DFT results

Q: What does DFT (PBEsol) give for BeCu [Pm-3m, #221] (remark: not checked against measurements)?
A: The electron-phonon coupling constant λ is 0.323, the transport electron-phonon coupling constant λ_tr is 0.362 and the logarithmic average phonon energy ω_log is 28.8 meV.